Relaxed structures from a DFT study of interstitial Be at the threading mixed (a+c) dislocation in GaN (P63mc)

They can include metastable forms and reference structures, such as a clean host or a free molecule. Learned potentials proposed many of the starting structures, and made any amorphous part.

The defect in the dipole's cell (BeGa336N336, charge -2), relaxed in r2SCAN:
673
Lattice="19.2073 -19.3712 2.4399 18.9034 19.3712 -3.2153 0 0 10.3674" pbc="T T T"
N 13.81 12.051 -1.954
N 21.734 9.214 -1.75
N 17.028 11.973 -1.751
N 23.371 11.992 -1.76
N 20.221 11.976 -1.693
N 15.684 14.808 -1.619
N 18.838 14.756 -1.558
N 21.984 14.759 -1.579
Ga 28.043 7.453 -1.523
Ga 13.714 10.167 -1.428
Ga 26.462 10.165 -1.366
N 20.683 17.539 -1.366
Ga 15.311 7.296 -1.322
N 17.532 17.565 -1.346
Ga 26.62 4.707 -1.172
Ga 24.921 7.421 -1.211
Ga 16.928 10.109 -1.186
Ga 23.319 10.156 -1.157
Ga 24.963 12.918 -1.158
Ga 18.559 7.347 -1.107
Ga 21.764 7.388 -1.078
Ga 20.141 10.129 -1.099
Ga 15.428 12.936 -1.135
Ga 23.498 4.655 -0.974
Ga 18.63 12.892 -1.032
Ga 21.812 12.906 -1.036
Ga 28.612 2.034 -0.863
Ga 20.326 4.615 -0.926
Ga 17.272 15.684 -0.866
Ga 20.43 15.673 -0.862
Ga 25.416 1.936 -0.783
Ga 32.141 1.175 -0.651
Ga 19.113 1.832 -0.655
Ga 22.267 1.874 -0.695
Ga 35.334 0.944 -0.592
Ga 19.13 18.449 -0.641
N 32.615 4.818 -0.392
N 7.087 4.653 -0.258
Ga 12.843 0.55 -0.125
Ga 34.164 3.739 -0.117
N 10.364 4.589 -0.082
Ga 9.886 0.854 0.05
N 8.868 7.41 -0.038
Ga 3.583 0.926 0.089
Ga 6.744 0.924 0.068
N 29.532 4.836 0.228
N 10.541 10.216 0.154
Ga 16.766 -3.794 0.293
Ga 5.453 3.708 0.286
N 12.132 7.326 0.278
Ga 8.662 3.682 0.356
N 27.978 7.486 0.418
N 13.747 4.405 0.454
Ga 7.217 6.489 0.469
N 13.762 10.154 0.538
Ga 11.933 3.593 0.587
Ga 31.195 4.194 0.625
N 15.345 7.273 0.648
N 26.416 10.191 0.578
N 12.202 -4.772 0.727
Ga 10.433 6.435 0.677
N 24.897 7.422 0.735
Ga 15.394 -6.588 0.82
N 31.766 -4.351 0.778
N 26.589 4.698 0.771
N 16.948 10.112 0.778
N 23.296 10.169 0.792
N 15.432 12.959 0.829
N 24.918 12.952 0.79
N 10.652 -7.438 0.886
N 17.117 4.505 0.934
Ga 29.602 6.631 0.869
N 18.576 7.328 0.854
N 21.765 7.379 0.875
Ga 12.098 9.224 0.946
N 20.139 10.133 0.857
N 18.622 12.914 0.927
N 21.786 12.931 0.917
N 20.348 4.586 1.032
N 23.506 4.636 0.976
Ga 31.453 -6.236 1.054
N 33.607 -1.681 1.096
N 30.587 -1.465 1.135
N 28.713 2.015 1.102
Ga 13.681 6.303 1.073
Ga 28.025 9.283 1.058
N 17.238 15.729 1.088
N 20.393 15.712 1.091
N 7.57 -7.386 1.249
Ga 13.842 -4.052 1.182
N 25.466 1.908 1.173
Ga 12.283 -6.582 1.334
N 9.24 -4.665 1.28
Be 30.618 -3.266 1.273
N 32.155 1.233 1.315
N 15.984 1.656 1.34
N 19.137 1.789 1.303
N 22.298 1.847 1.261
Ga 28.186 3.839 1.348
Ga 26.505 6.534 1.292
Ga 15.3 9.168 1.277
Ga 24.892 9.249 1.348
Ga 13.735 12.045 1.273
N 19.089 18.498 1.312
N 27.284 -0.766 1.37
N 35.365 1.015 1.368
Ga 16.959 6.398 1.435
Ga 10.701 -9.24 1.496
N 6.193 -4.606 1.526
Ga 33.355 -3.585 1.534
N 29.036 -3.52 1.452
N 24.168 -0.9 1.496
Ga 23.372 6.484 1.507
Ga 18.532 9.195 1.461
Ga 21.734 9.224 1.481
Ga 16.979 11.975 1.472
Ga 20.195 11.973 1.536
Ga 23.367 11.991 1.475
N 11.201 -1.981 1.569
N 21.025 -0.952 1.591
Ga 15.56 3.534 1.573
Ga 25.118 3.748 1.626
Ga 20.194 6.45 1.557
Ga 15.561 14.794 1.64
N 8.074 -1.844 1.706
N 14.742 -1.359 1.691
N 17.863 -1.045 1.69
Ga 18.79 3.658 1.728
Ga 21.981 3.704 1.73
Ga 18.781 14.744 1.671
Ga 21.954 14.748 1.653
Ga 9.179 -6.502 1.79
N 22.937 -3.701 1.839
N 26.078 -3.655 1.76
N 4.929 -1.826 1.8
Ga 35.199 -0.877 1.829
N 12.82 0.58 1.805
N 34.119 3.805 1.821
Ga 10.84 -3.818 1.858
Ga 32.115 -0.687 1.87
Ga 23.94 0.962 1.947
Ga 27.14 1.072 1.866
Ga 17.476 17.528 1.881
Ga 20.642 17.517 1.863
N 19.818 -3.743 1.966
Ga 28.871 -1.698 2.018
N 3.611 0.95 2.044
N 6.769 0.949 2.022
N 9.898 0.892 2.001
Ga 20.775 0.918 2.022
N 23.073 -14.723 2.141
N 21.593 -6.492 2.133
N 24.783 -6.466 2.079
Ga 17.641 0.843 2.078
Ga 30.484 1.887 2.093
Ga 33.824 1.935 2.131
N 19.899 -14.729 2.207
N 23.255 -9.232 2.23
N 28.04 -6.449 2.205
N 16.742 -3.877 2.228
Ga 7.789 -3.702 2.158
Ga 25.814 -1.779 2.175
Ga 14.642 0.59 2.242
N 5.476 3.729 2.244
N 21.624 -11.987 2.267
N 24.825 -11.969 2.255
N 20.08 -9.256 2.337
N 26.478 -9.208 2.299
N 18.456 -6.54 2.341
Ga 4.671 -3.685 2.298
Ga 22.663 -1.832 2.281
N 8.69 3.711 2.319
N 16.776 -14.68 2.395
N 18.468 -11.983 2.429
Ga 19.515 -1.877 2.388
Ga 12.869 -1.383 2.403
Ga 9.712 -0.992 2.401
N 31.044 3.783 2.442
N 7.236 6.5 2.43
Ga 24.579 -4.58 2.53
Ga 27.785 -4.532 2.463
Ga 16.367 -2.03 2.512
Ga 3.38 -0.916 2.538
Ga 6.541 -0.92 2.482
N 11.958 3.608 2.541
Ga 19.619 -18.455 2.571
N 16.936 -9.258 2.605
Ga 21.436 -4.623 2.62
N 10.466 6.442 2.644
Ga 21.481 -15.684 2.747
N 15.349 -11.929 2.743
Ga 11.56 1.716 2.728
Ga 8.39 1.834 2.749
Ga 5.223 1.862 2.741
Ga 23.223 -7.368 2.785
Ga 26.438 -7.316 2.829
N 15.335 -6.561 2.759
Ga 18.358 -4.685 2.822
Ga 2.055 1.848 2.77
N 29.551 6.541 2.806
Ga 18.338 -15.692 2.856
Ga 20.062 -12.926 2.944
Ga 23.225 -12.902 2.859
Ga 21.692 -10.155 2.919
Ga 24.873 -10.116 2.896
Ga 20.074 -7.415 2.914
Ga 32.687 4.646 2.868
N 12.13 9.199 2.92
N 13.792 -9.24 3.005
N 31.429 -6.33 2.982
N 13.721 -3.775 2.999
Ga 7.105 4.633 2.963
N 27.981 9.245 2.998
Ga 18.548 -10.174 3.105
Ga 28.095 -10.083 3.053
Ga 10.363 4.552 3.13
N 13.74 6.3 3.052
Ga 16.937 -12.907 3.176
N 12.215 -11.892 3.193
Ga 16.964 -7.443 3.217
Ga 29.744 -7.245 3.21
N 26.455 6.49 3.235
Ga 8.856 7.41 3.178
N 15.355 9.135 3.247
N 13.83 11.963 3.234
N 12.219 -6.524 3.273
Ga 15.308 -4.723 3.316
N 28.1 3.746 3.292
N 24.869 9.232 3.293
Ga 15.421 -10.142 3.44
N 10.645 -9.204 3.438
N 16.995 6.37 3.401
N 18.559 9.184 3.421
N 21.735 9.213 3.433
Ga 10.503 10.246 3.364
N 17.029 11.97 3.434
N 23.372 11.992 3.424
N 33.293 -3.51 3.462
N 15.532 3.525 3.524
Ga 29.674 4.759 3.506
N 20.19 6.426 3.513
N 23.343 6.456 3.456
Ga 12.082 7.318 3.487
N 20.221 11.976 3.491
Ga 13.854 -12.78 3.591
N 25.054 3.705 3.571
N 15.707 14.816 3.59
N 18.847 14.759 3.627
N 21.988 14.76 3.604
Ga 13.843 -7.445 3.665
N 9.118 -6.459 3.733
N 18.758 3.623 3.688
N 21.933 3.664 3.683
Ga 13.772 4.433 3.685
Ga 28.044 7.45 3.664
N 10.742 -3.734 3.792
N 35.158 -0.814 3.783
N 32.109 -0.614 3.807
N 27.026 1.029 3.812
Ga 13.728 10.119 3.757
Ga 26.464 10.163 3.819
N 20.676 17.54 3.818
N 17.511 17.57 3.839
Ga 12.274 -10.104 3.863
N 28.832 -1.634 3.949
N 23.859 0.915 3.901
N 30.291 1.351 3.904
Ga 15.318 7.28 3.862
Ga 12.355 -4.724 3.974
Ga 31.503 -4.344 3.989
N 17.59 0.796 4.028
N 20.713 0.868 3.975
Ga 26.614 4.71 4.017
Ga 24.92 7.422 3.974
Ga 16.928 10.106 3.996
Ga 23.319 10.157 4.027
Ga 15.41 12.935 4.029
Ga 24.963 12.918 4.026
Ga 10.719 -7.415 4.131
N 7.723 -3.651 4.103
N 25.731 -1.828 4.126
N 33.832 2.052 4.084
Ga 17.083 4.555 4.149
Ga 18.561 7.345 4.076
Ga 21.765 7.388 4.106
Ga 20.141 10.129 4.085
Ga 18.626 12.894 4.149
Ga 21.812 12.907 4.147
N 4.621 -3.643 4.247
N 22.589 -1.886 4.233
N 14.603 0.557 4.174
Ga 23.496 4.655 4.21
N 19.451 -1.937 4.342
Ga 33.514 -1.77 4.329
N 12.815 -1.317 4.338
Ga 28.563 2.051 4.327
Ga 20.327 4.614 4.258
Ga 17.276 15.686 4.318
Ga 20.433 15.673 4.322
N 27.695 -4.584 4.409
N 6.485 -0.872 4.437
N 9.654 -0.94 4.36
Ga 25.41 1.931 4.397
N 19.646 -18.42 4.528
Ga 7.593 -7.383 4.491
Ga 9.27 -4.688 4.525
N 24.515 -4.631 4.48
N 16.358 -2.115 4.461
N 3.333 -0.872 4.491
Ga 30.286 -0.591 4.499
Ga 19.114 1.829 4.529
Ga 22.266 1.871 4.488
Ga 19.118 18.451 4.541
N 21.365 -4.674 4.568
Ga 27.25 -0.771 4.627
Ga 35.35 0.954 4.6
Ga 32.211 1.18 4.591
Ga 15.967 1.731 4.562
N 21.497 -15.66 4.701
N 23.184 -7.397 4.74
Ga 24.151 -0.883 4.73
N 11.498 1.797 4.685
N 2.012 1.891 4.723
N 5.182 1.902 4.696
N 8.353 1.88 4.705
N 18.339 -15.654 4.806
N 23.229 -12.89 4.813
N 26.421 -7.35 4.793
N 18.267 -4.751 4.765
Ga 6.183 -4.619 4.763
Ga 29.287 -3.487 4.825
Ga 11.149 -2.066 4.803
Ga 21.008 -0.921 4.82
N 32.544 4.739 4.799
N 20.048 -12.912 4.894
N 21.668 -10.159 4.87
N 24.871 -10.122 4.854
N 20.015 -7.444 4.862
Ga 8.042 -1.875 4.934
Ga 14.717 -1.276 4.93
Ga 17.848 -0.986 4.913
N 7.088 4.654 4.926
N 28.117 -10.096 5.021
Ga 26.107 -3.632 4.984
Ga 4.896 -1.846 5.03
N 16.895 -12.894 5.119
N 18.502 -10.182 5.05
Ga 22.936 -3.677 5.069
Ga 12.843 0.55 5.059
Ga 34.157 3.741 5.075
N 10.364 4.59 5.102
N 8.869 7.413 5.146
N 16.883 -7.486 5.16
N 29.759 -7.264 5.182
Ga 19.813 -3.709 5.2
Ga 9.886 0.855 5.234
Ga 18.096 -17.519 5.28
Ga 24.779 -6.423 5.304
N 15.18 -4.82 5.252
Ga 3.585 0.927 5.273
Ga 6.745 0.925 5.252
N 10.543 10.227 5.34
Ga 19.949 -14.764 5.442
Ga 23.108 -14.746 5.37
N 15.35 -10.181 5.381
Ga 21.599 -6.465 5.364
Ga 28.032 -6.361 5.415
N 29.568 4.781 5.436
N 13.757 -12.878 5.531
Ga 21.655 -11.993 5.5
Ga 24.838 -11.966 5.481
Ga 23.267 -9.213 5.459
Ga 26.473 -9.173 5.522
Ga 16.767 -3.797 5.477
Ga 5.453 3.709 5.47
Ga 8.663 3.682 5.54
N 12.132 7.328 5.463
Ga 16.84 -14.745 5.63
Ga 20.108 -9.248 5.573
N 13.762 -7.489 5.604
Ga 18.479 -6.516 5.582
N 13.748 4.405 5.639
N 27.99 7.467 5.602
Ga 18.515 -12.007 5.667
Ga 7.218 6.491 5.653
N 13.763 10.149 5.73
N 12.209 -10.146 5.802
Ga 16.979 -9.28 5.848
N 31.971 -4.608 5.789
Ga 11.934 3.593 5.772
N 15.346 7.272 5.834
N 26.421 10.184 5.762
N 12.203 -4.773 5.911
Ga 31.181 4.003 5.915
Ga 10.433 6.437 5.862
N 24.899 7.42 5.919
Ga 15.398 -11.994 5.992
Ga 15.393 -6.59 6.005
N 26.593 4.692 5.959
N 18.576 7.327 6.038
N 16.949 10.109 5.961
N 20.139 10.133 6.041
N 23.298 10.168 5.976
N 15.434 12.949 6.001
N 24.919 12.95 5.974
N 10.653 -7.44 6.07
N 17.116 4.505 6.118
Ga 29.613 6.59 6.052
N 21.764 7.38 6.059
Ga 12.094 9.228 6.132
N 18.621 12.914 6.11
N 21.787 12.931 6.1
Ga 13.847 -9.277 6.249
Ga 31.463 -6.31 6.228
N 20.346 4.586 6.216
N 23.502 4.639 6.159
Ga 28.029 9.269 6.241
N 33.542 -1.72 6.282
N 28.622 1.998 6.268
Ga 13.68 6.305 6.257
N 17.23 15.728 6.275
N 20.39 15.711 6.276
Ga 12.279 -11.94 6.437
N 7.571 -7.387 6.433
Ga 13.843 -4.053 6.366
N 30.292 -0.572 6.432
N 22.284 1.849 6.444
N 25.43 1.913 6.352
Ga 13.739 12.045 6.442
Ga 12.283 -6.583 6.518
N 9.241 -4.666 6.464
N 32.212 1.315 6.509
N 15.982 1.657 6.523
N 19.132 1.79 6.486
Ga 26.508 6.529 6.476
Ga 15.301 9.167 6.463
Ga 24.894 9.247 6.531
N 19.089 18.497 6.493
N 27.227 -0.762 6.559
N 35.355 1.019 6.56
Ga 28.188 3.819 6.551
Ga 16.96 6.398 6.62
Ga 18.533 9.194 6.644
Ga 16.979 11.972 6.649
Ga 10.703 -9.243 6.682
N 6.195 -4.606 6.71
Ga 33.269 -3.649 6.704
N 29.044 -3.437 6.705
N 24.147 -0.9 6.681
Ga 20.194 6.451 6.74
Ga 23.372 6.486 6.69
Ga 21.734 9.225 6.665
Ga 20.195 11.973 6.718
Ga 23.368 11.991 6.658
N 11.2 -1.981 6.753
N 21.015 -0.952 6.775
Ga 15.557 3.535 6.755
Ga 25.112 3.751 6.809
Ga 21.952 14.747 6.836
Ga 15.558 14.78 6.787
N 26.033 -3.655 6.931
N 8.073 -1.844 6.89
N 14.739 -1.36 6.875
N 17.859 -1.045 6.874
Ga 18.788 3.659 6.912
Ga 21.977 3.705 6.914
Ga 18.778 14.742 6.853
Ga 9.18 -6.503 6.974
Ga 10.841 -3.818 7.042
N 22.922 -3.703 7.021
N 4.927 -1.826 6.984
Ga 35.164 -0.881 7.006
Ga 32.102 -0.686 7.02
N 12.819 0.58 6.989
N 34.136 3.84 7.01
Ga 20.643 17.517 7.045
N 19.811 -3.745 7.149
Ga 23.92 0.961 7.131
Ga 27.079 1.064 7.053
Ga 30.297 1.307 7.121
Ga 17.479 17.528 7.063
N 18.057 -17.463 7.234
Ga 28.892 -1.662 7.171
N 6.769 0.949 7.206
N 9.898 0.893 7.185
Ga 20.767 0.918 7.206
N 3.611 0.95 7.228
N 23.073 -14.722 7.325
N 21.59 -6.494 7.317
N 24.78 -6.467 7.264
Ga 7.79 -3.702 7.341
Ga 17.637 0.843 7.261
Ga 33.823 1.978 7.339
N 19.898 -14.728 7.391
N 24.825 -11.967 7.438
N 23.254 -9.234 7.414
N 28.045 -6.429 7.381
N 16.738 -3.879 7.412
Ga 25.796 -1.785 7.356
Ga 14.641 0.59 7.425
N 5.477 3.729 7.428
N 21.622 -11.987 7.451
N 20.077 -9.259 7.52
N 26.48 -9.2 7.483
N 18.451 -6.545 7.525
Ga 4.673 -3.685 7.482
Ga 22.651 -1.836 7.464
N 8.691 3.713 7.503
N 16.767 -14.682 7.575
N 18.462 -11.985 7.612
Ga 27.76 -4.492 7.583
Ga 19.508 -1.879 7.572
Ga 12.867 -1.382 7.587
Ga 9.712 -0.991 7.585
N 7.238 6.503 7.614
Ga 24.559 -4.584 7.715
Ga 16.364 -2.032 7.696
Ga 3.377 -0.916 7.721
Ga 6.54 -0.919 7.666
N 11.958 3.611 7.725
N 31.079 3.79 7.741
Ga 19.624 -18.454 7.756
N 16.927 -9.269 7.79
Ga 21.427 -4.626 7.803
N 10.468 6.449 7.829
Ga 21.481 -15.683 7.931
N 15.326 -11.957 7.931
N 15.332 -6.565 7.943
Ga 11.559 1.718 7.912
Ga 8.391 1.835 7.933
Ga 5.223 1.862 7.925
Ga 18.336 -15.689 8.041
Ga 23.225 -12.901 8.042
Ga 23.22 -7.371 7.969
Ga 26.443 -7.303 8.009
Ga 18.353 -4.688 8.006
Ga 2.054 1.848 7.954
Ga 32.687 4.697 8.041
N 29.547 6.555 7.987
Ga 20.059 -12.926 8.128
Ga 21.691 -10.155 8.103
Ga 24.875 -10.113 8.079
Ga 20.072 -7.418 8.098
Ga 7.106 4.634 8.147
N 12.129 9.222 8.106
Ga 28.095 -10.077 8.237
N 13.786 -9.247 8.188
N 31.429 -6.316 8.19
N 13.72 -3.778 8.184
N 13.738 6.309 8.235
N 27.979 9.248 8.181
Ga 18.545 -10.177 8.289
Ga 10.364 4.556 8.314
Ga 16.931 -12.91 8.361
N 12.206 -11.905 8.373
Ga 16.959 -7.451 8.4
Ga 29.729 -7.224 8.393
N 26.456 6.489 8.42
Ga 8.858 7.416 8.361
N 15.341 9.163 8.432
N 12.218 -6.528 8.457
Ga 15.306 -4.727 8.5
N 28.105 3.734 8.488
N 24.869 9.232 8.477
Ga 10.5 10.266 8.548
Ga 15.41 -10.16 8.622
N 10.646 -9.21 8.622
N 16.989 6.379 8.585
N 23.343 6.457 8.64
N 18.556 9.186 8.604
N 33.227 -3.563 8.663
N 15.531 3.529 8.707
Ga 29.683 4.755 8.653
N 20.189 6.428 8.697
Ga 12.083 7.332 8.671
Ga 13.822 -12.836 8.766
Ga 13.84 -7.452 8.849
N 25.054 3.707 8.754
N 9.119 -6.462 8.917
N 32.139 -0.647 8.946
N 18.756 3.626 8.872
N 21.933 3.667 8.868
Ga 13.772 4.44 8.868
Ga 12.271 -10.118 9.049
N 10.742 -3.735 8.976
N 35.158 -0.828 8.955
N 27.034 1.041 9.012
Ga 31.422 -4.348 9.12
N 28.796 -1.64 9.113
N 23.861 0.921 9.088
N 30.262 1.211 9.075
Ga 12.354 -4.727 9.157
N 17.59 0.798 9.211
N 20.713 0.871 9.159
Ga 10.719 -7.42 9.315
N 7.723 -3.652 9.286
N 25.723 -1.823 9.317
N 33.806 2.047 9.294
Ga 17.079 4.56 9.331
N 4.62 -3.644 9.432
N 22.584 -1.884 9.418
N 14.603 0.558 9.358
N 19.449 -1.935 9.526
Ga 33.522 -1.785 9.513
N 12.815 -1.317 9.522
N 9.654 -0.941 9.543
N 27.602 -4.611 9.553
N 16.358 -2.113 9.645
N 6.485 -0.873 9.621
N 19.645 -18.419 9.712
Ga 7.595 -7.388 9.674
Ga 9.27 -4.69 9.709
N 24.492 -4.633 9.669
N 3.333 -0.873 9.674
Ga 30.356 -0.776 9.701
Ga 15.966 1.733 9.745
N 21.357 -4.674 9.752
Ga 29.138 -3.491 9.783
Ga 27.248 -0.76 9.792
N 21.499 -15.66 9.884
N 23.18 -7.399 9.923
N 18.265 -4.749 9.949
Ga 6.183 -4.62 9.947
Ga 24.146 -0.878 9.91
N 11.498 1.797 9.869
N 2.009 1.89 9.907
N 5.181 1.901 9.88
N 8.352 1.879 9.889
N 18.343 -15.653 9.99
N 23.231 -12.891 9.996
N 24.87 -10.123 10.037
N 20.015 -7.443 10.045
N 26.413 -7.353 9.974
Ga 11.15 -2.067 9.987
Ga 21.005 -0.917 10.004
N 20.051 -12.911 10.077
N 21.668 -10.16 10.054
Ga 8.042 -1.876 10.117
Ga 14.717 -1.275 10.114
Ga 17.847 -0.984 10.097
N 18.506 -10.177 10.233
N 28.12 -10.087 10.205
Ga 26.069 -3.628 10.171
Ga 4.896 -1.847 10.213
N 16.906 -12.881 10.303
N 16.885 -7.48 10.342
Ga 22.922 -3.673 10.254
N 29.749 -7.228 10.369
N 15.18 -4.818 10.436
Ga 19.809 -3.706 10.385
Ga 18.092 -17.52 10.464
Ga 21.598 -6.464 10.548
Ga 24.773 -6.426 10.486
Ga 19.952 -14.763 10.625
Ga 23.109 -14.746 10.554
N 15.358 -10.165 10.562
Ga 23.267 -9.214 10.643
Ga 28.007 -6.353 10.603
N 13.771 -12.835 10.703
Ga 21.657 -11.993 10.684
Ga 24.838 -11.966 10.664
Ga 26.47 -9.174 10.704
Ga 16.853 -14.73 10.817
Ga 20.111 -9.245 10.757
N 13.763 -7.485 10.788
Ga 18.48 -6.512 10.765
Ga 18.523 -12 10.851
N 12.209 -10.138 10.987
Ga 16.984 -9.271 11.03
Ga 15.408 -11.975 11.167
Ga 13.849 -9.273 11.431
Ga 12.28 -11.936 11.615
N 18.048 -17.467 12.418
